Bi4 Cl2 Ru1 (I4/m, No. 87); HSE06+D3; computed lowest direct bandgap: 1.290 eV
Cs2 H2 Te1 (C2/c, No. 15), ε_biax = +2% in the (010) plane, all other strains zero; MS-PBEl; computed lowest direct bandgap: 3.219 eV